{"formula": "BaAs2", "sg": "C2/c, no. 15", "xc": "PBEsol", "polycrystalline shear modulus in the Voigt-Reuss-Hill approximation [GPa]": 19.80, "modulus of elasticity (Hill average) [GPa]": 52.13, "VRH Poisson's ratio": 0.317, "longitudinal wave speed c_L in a polycrystal [km/s]": 3.574, "aggregate shear-wave velocity V_S [km/s]": 1.851, "Debye temperature derived from elastic moduli [K]": 204.3}